Calculated properties

Calculations on rhombohedral LiGe₂ (R-3m, rhombohedral) (ε_[0001] = +1%, uniaxial) with r²SCAN yield a mean atomic volume of 19.9 Å^3/atom.